Within r2SCAN+rVV10, the reaction Pt(MeCp)Me3 → Pt(MeCp)Me2* + Me* (dissociative adsorption) on bare Co(0001) (0.84 nm² cell) is found to have a QTAIM (Bader) charge of the reacting Co atom at the transition state of 0.08 e, a QTAIM (Bader) charge of the reacting Pt atom at the transition state of 0.48 e and a QTAIM (Bader) charge of the reacting C atom at the transition state of -0.46 e.